Simulation summary

| formula | symmetry | system | theory | remark | result |
|---|---|---|---|---|---|
| W3Ti2Si2C7 | R3m | at 6 GPa | optB88-vdW | doubtful: the average over energy may be far from the value at the Fermi level itself, and can even change the other way | N(E) within ~0.4 eV of EF 0.402 states/eV per atom |
| Ru-Ni-Cu-Al compound Ru2NiCuAl2 | P4mm | at 10 GPa | DFT (r2SCAN) | - | N(E) within ~0.4 eV of EF 0.779 states/eV per atom |
| Ce3Pt4Ge2Si2 | Immm | at 6 GPa | DFT (PBEsol) | - | N(E) within ~0.4 eV of EF 2.354 states/eV per atom; largest single-site spin moment (m_max) 0.004 μB; electron spin polarization in an energy window around EF 3.76 % |
| In-Ga-Pb compound In9GaPb2 | P4/mmm | +1.5% biaxial strain in the (010) plane | DFT (PBEsol) | - | N(E) within ~0.4 eV of EF 0.482 states/eV per atom; mean biaxial stress (tension positive) 1.027 GPa |